DFT results

reaction of liquid water with Si(GeH3)(SiH3)(OH)-H (a cluster model of SiGe) that breaks the Si-H bond, 3 further explicit waters, in pure water, direct path with no adduct
functional: ωB97M-V/C-PCM//B3LYP-D4
remark: this method missed its lab check; the change with temperature is unreliable
log10 of the Eyring rate per bond in s⁻¹ (80 °C, in pure water): -6.1
log10 of the Eyring rate per bond in s⁻¹ (160 °C, in pure water): -4.2

amorphous In-Ga-Zn oxide (In:Ga:Zn = 5:1:3), Zn atom (neighbours O at 1.94, 2.02 and 2.03 Å; H at 1.65 Å; nearest metal Zn at 2.87 Å; 1.65 Å from the defect) at interstitial H (charge -1; as H on metal; nearest metals Zn at 1.7 Å, In at 1.8 Å, Zn at 2.6 Å, Zn at 3.1 Å and Ga at 3.2 Å)
functional: r2SCAN ΔSCF
remark: not checked against measurements; a learned potential made the glass; usually not the lowest form at this charge; without the cell's charged background, about 0.2 eV higher per unit of positive charge
core-level Zn 2p binding-energy shift (relative to its element's mean in the defect-free film): -0.04 eV

CHCHCCH* + O* → CHCHCC* + OH* step on the (10-15) surface of Ru
functional: rev-vdW-DF2
remark: not checked against measurements
reaction energy (each species adsorbed separately): 0.14 eV

SiH2N(CH3)2 adsorbed on Si-terminated tetragonal MoSi2(112)
functional: r2SCAN+rVV10//rev-vdW-DF2
remark: the same calculation in rev-vdW-DF2 missed its lab check
formation energy (against CH4(g), NH3(g), SiH4(g) and H2(g)): -0.03 eV